## ruthenium tetroxide (C2/c)
r2SCAN+D3(BJ) results
remark: doubtful
hole mass (harmonic mean over directions): 4.445 m_e

## La₂PbHfO₆ (R-3)
vdW-DF-cx results
hole mass (harmonic mean over directions): 0.938 m_e